First-principles data

At the revTPSS level, monoclinic KPb2Cl5 (potassium lead chloride) [P21/c] (remark: it relaxed far from the starting structure) shows a heat of formation of -1.40 eV atom⁻¹. According to vdW-DF2, orthorhombic Ba3ThSe7 [Imm2] has a heat of formation of -1.74 eV atom⁻¹.